Calculated properties

Mg4CdO5 (Immm), (010) surface, 6.6 Å film by SevenNet-0 (machine-learned potential) -> surface energy γ 0.70 J m-2
monoclinic HfO2 (P21/c, monoclinic), (0 1 0) surface plane, 7.8 Å film by PW91 (remark: doubtful: it includes the strain energy of another functional's geometry) -> surface energy γ 2.44 J m-2